r2SCANh predicts that Bi₂O₂Te (bismuth oxytelluride) in No. 139 has a volume of 20.1 Å³/atom.
DFT (r2SCAN) gives Na₃Ti₈O₁₆ in No. 6 a volume of 10.7 Å³/atom.